Within r²SCAN, BaAu₂Te₂ (space group I4/mmm, #139) is found to have a mean electron mass of 0.19 m_e.
Hf₃Ni₂IrCu₃Al₃ (space group Imm2, #44) was studied in DFT-LDA (remark: doubtful: it includes the strain energy of another functional's geometry), where its energy of formation equals -0.6 eV/atom.